| Compound | Symmetry | System | Method | Remark | Enthalpy of formation [eV atom⁻¹] |
|---|---|---|---|---|---|
| tetragonal Hf$_{2}$ZrGeO$_{8}$ | P$\bar{4}$2m, No. 111 | - | DFT-LDA | doubtful: it includes the strain energy of another functional's geometry | -3.43 |
| CrIn2Se2S2 | Imma | spins ferromagnetic | DFT (PBEsol) | - | -0.52 |
| Nb5MnRh4 | P4/mmm | - | optB86b-vdW | doubtful: it includes the strain energy of another functional's geometry | -0.32 |
| tetragonal CoNi$_{3}$ | I4/mmm, No. 139 | - | DFT (PBEsol) | - | 0.01 |
| AlGaWO6 | P-31c | - | DFT (PBEsol) | - | -2.27 |
| rhombohedral Cd$_{2}$BiSbO$_{6}$ | R$\bar{3}$, No. 148 | - | DFT-LDA | - | -1.51 |
| hexagonal Sn$_{4}$Si$_{2}$TeSe | P$\bar{6}$m2, No. 187 | - | r2SCAN meta-GGA | - | 0.09 |
| trigonal TiNbC | P3m1, No. 156 | P3m1 order with 25% unlike pairs | DFT (PBEsol) | - | -0.60 |
| orthorhombic MgGe$_{2}$O$_{5}$ | Cmcm, No. 63 | - | r2SCAN meta-GGA | - | -2.11 |
| tetragonal Ca$_{3}$YPt$_{4}$ | I4/mmm, No. 139 | - | AM05 | doubtful: it includes the strain energy of another functional's geometry | -0.86 |
| tetragonal K$_{2}$NaSbO$_{4}$ | I$\bar{4}$, No. 82 | - | r2SCAN meta-GGA | - | -1.74 |
| WTaCo3Ir | R3m | - | DFT-LDA | doubtful: it includes the strain energy of another functional's geometry | -0.20 |
| monoclinic Zr$_{4}$FeNiAs$_{2}$ | Pm, No. 6 | - | MACE-MPA-0 (machine-learned potential) | - | -0.76 |
| rhombohedral CdBeSeTe | R3m, No. 160 | - | r2SCAN meta-GGA | - | -0.47 |
| monoclinic Cd$_{2}$Ge$_{3}$O$_{8}$ | C2/m, No. 12 | - | DFT (PBEsol) | - | -1.61 |
| monoclinic Co$_{5}$Pd$_{2}$ | C2/m, No. 12 | - | DFT (PBEsol) | - | 0.07 |
| Sr3PbH2 | Cmcm | - | HSE06 hybrid DFT | - | -0.63 |
| tetragonal Sc$_{2}$Ti$_{2}$CrAl$_{3}$ | I$\bar{4}$m2, No. 119 | - | HSE06 hybrid DFT | - | -0.20 |
| monoclinic In$_{8}$N$_{2}$AsP$_{3}$Sb$_{2}$ | C2, No. 5 | - | DFT (PBEsol) | - | -0.05 |
| orthorhombic Ag$_{2}$S$_{3}$ | Fdd2, No. 43 | - | DFT-LDA | doubtful: it relaxed to a cell whose proportions differ from the given one's by over 8% | -0.10 |
| hexagonal Fe$_{2}$CoPd | P$\bar{6}$m2, No. 187 | - | r2SCAN meta-GGA | doubtful: it includes the strain energy of another functional's geometry | 0.06 |
| hexagonal Hf$_{6}$NiGa$_{2}$ | P$\bar{6}$2m, No. 189 | - | PET-OMat-S (machine-learned potential) | - | -0.39 |
| In5GaSb5As | P3m1 | - | vdW-DF-cx | - | -0.07 |
| Sr4Cu4TeSSe4 | P-1 | - | MACE-MPA-0 (machine-learned potential) | - | -1.13 |